DFT results

Formula & Symmetry & Method & Result \\
\hline
HfGeO4 & Cmmm & SevenNet-0 (machine-learned potential) & Voigt–Reuss–Hill shear modulus 106.2 GPa; E$_{VRH}$ 271.9 GPa; ν (Hill average) 0.281; isotropic aggregate V$_{P}$ 6.686 km/s; v$_{t}$ (polycrystal) 3.693 km/s; θ$_{D}$ from the mean sound velocity 547.5 K \\
Ru3Pt & Pm-3m & PET-OMAD-S (machine-learned potential) & Voigt–Reuss–Hill shear modulus 201.5 GPa; E$_{VRH}$ 496.7 GPa; maximum phonon frequency at Γ (simulation cell) 182.8 1/cm; mixing energy relative to Pt and Ru in the Fm$\bar{3}$m structure -0.101 meV atom⁻¹; ν (Hill average) 0.232; isotropic aggregate V$_{P}$ 6.189 km/s \\